LuTeF (No. 62) by r2SCAN → ion-clamped dielectric constant (r²SCAN) 5.84
Rb5Lu(O2)4 (I-4) by r2SCAN → ion-clamped dielectric constant (r²SCAN) 2.60